DFT results

A surface O atom (bonded to H, and to O of the adsorbate; accepting an H bond from O; 0.2 Å above the adsorbate-free surface's top heavy atom) beside reacted atomic O (turned into HO2 (with OH from the slab, on Al)) on a-Al2O3 functionalized with OH at 7.2 groups/nm² (θ = 0.90 nm⁻²) was studied in PBEsol ΔSCF on r2SCAN+rVV10 geometries (remark: one small patch, and a learned potential made the glass; the surface is metastable, as it has a lower form; other products may be lower; less sure, as electrons probably drifted into a level that the hole pulls down), where its core-level O 1s binding energy (from the vacuum level of the adsorbate-free surface, calibrated to one measured line) equals 538.85 eV and its core-level O 1s binding-energy shift (relative to the substrate's own line) equals 2.81 eV.